Simulation summary

| Compound | Symmetry | System | Theory | Remark | Result |
|---|---|---|---|---|---|
| HfN5TiZr3 | Imm2, orthorhombic | - | revPBE | - | volume 11.8 Å³/atom |
| GaInS2 | R3m, rhombohedral | - | PBE+D3(BJ) | - | formation energy -0.62 eV/atom |
| VCrF6 | R-3 | - | LDA | - | net magnetic moment 0.62 μB/atom |
| CuPt-ordered InGaSb2 | R3m | neutral Ga vacancy, 28-atom cell | PBE | - | mean outward shift of the defect site's first shell of neighbours -0.292 Å; largest shift of a host atom 0.745 Å |
| Hf2GaSb3 | P-4m2 | neutral Sb-on-Hf antisite, 24-atom cell, from the pure elements | PBEsol | - | formation energy 3.13 eV |
| CN5NbTa4W | Pm, monoclinic | - | PET-OMat-S (machine-learned potential) | - | formation energy -0.93 eV/atom |
| (11-20) BiGaMg4 surface | R-3m, rhombohedral | 7.0 Å slab | PBEsol | - | work function 3.89 eV |
| Al2Ga | I4/mmm, tetragonal | - | PBE+D2 | doubtful | mean Fermi velocity 11.72 10⁵ m/s |
| GaAl3O6 | R3 | neutral Ga vacancy, 40-atom cell | PBEsol | - | net spin moment of the cell 3 μB; largest spin moment on one atom 0.455 μB |
| (11-20) Li2Si3Zn surface | P3m1, trigonal | 6.1 Å slab | PBE | - | mean distance to the nearest neighbour 2.502 Å; distance between the film's outermost nuclei 4.463 Å; shortest distance between two atoms 2.339 Å |
| (10-10) MoN2Ta surface | P-3m1, trigonal | 5.0 Å slab | WC | doubtful | density of states within about 0.2 eV of the Fermi level 0.405 states/eV per atom |
| Br6CsPb2Tl | Pmn21, orthorhombic | - | PBE | - | mean electron effective mass 0.57 m_e |